Computed values

[LAK] AlAuHf [#216]: E_f = -0.5 eV/atom